With r2SCAN meta-GGA, we obtain for the point defect Ge_B in c-boron arsenide (q = +1) (remark: such values missed their lab check, which had only other elements) a B 1s core-electron binding energy shift ΔCEBE referenced to defect-free bulk (initial-state model, mean of 11 atoms at a distance of 3.4 Å from the defect centre) of 0.45 eV.
Calculations on the point defect Va_N in h-boron nitride (No. 194) (using measured cell parameters, net charge +1) with r2SCAN meta-GGA (remark: such values missed their lab check, which had only other elements) yield a B 1s core-electron binding energy shift ΔCEBE referenced to defect-free bulk (initial-state model, mean of 2 atoms at a distance of 1.4 Å from the defect centre) of 2.46 eV, a B 1s EB(defective) − EB(pristine) in the initial-state picture for an atom 1.5 Å from the defect centre of 2.45 eV, a B 1s core-electron binding energy shift ΔCEBE referenced to defect-free bulk (initial-state model, mean of 3 atoms at a distance of 2.9 Å from the defect centre) of 1.09 eV and a B 1s core-electron binding energy shift ΔCEBE referenced to defect-free bulk (initial-state model, mean of 2 atoms at a distance of 3.3 Å from the defect centre) of 0.53 eV.